LDA predicts that BaCaSe$_{4}$Sr$_{2}$ (P2/m, #10) (uniaxial strain ∥ [100]: -1%) has a calculated bandgap of 1.90 eV. DD-RSH-CAM gives Ca$_{6}$S$_{8}$Sn (Fm$\bar{3}$m, #225) a calculated bandgap of 2.98 eV. LDA predicts that WNbSiGe (Pmm2) has a calculated bandgap of 0.00 eV. evGW0@PBEsol gives AsK$_{2}$Mg$_{2}$P (P2$_{1}$/m, #11) ((2+2) SL) a calculated bandgap of 2.32 eV.